First-principles data

compound	system	method	remark	shift in Ta 4f core-electron binding energy (CEBE) on going from TaF₅ gas (vacuum-level zero) to the solid (Fermi-level zero) [eV]	shift in the tantalum 4f binding energy from its average in the interior of the electrode in the structure without the defect [eV]	Ta 4f initial-state shift with respect to the average binding energy in the electrode interior of the defect-free stack [eV]	core-hole relaxation part of the Ta 4f chemical shift with respect to the average line inside the electrode in the pristine structure [eV]
amorphous HfO2 between TaN(001) electrodes with 4.8 more O per nm²	Ta atom (bonded to 1 O at 2.07 Å, 5 N at 2.16 to 2.33 Å and 1 Ta at 2.84 Å; bonded to the added O; 1.7 Å into the electrode from the electrode's outer plane) at interstitial O (3.2 Å into the electrode from the electrode's outer plane) in a stack	PBEsol ΔSCF on r2SCAN geometries	atoms' shifts narrowly missed their lab check; one small model of the interface; the stack has a lower, rebuilt form; includes a wider rearrangement of the stack	-11.65	-0.26	-0.31	0.05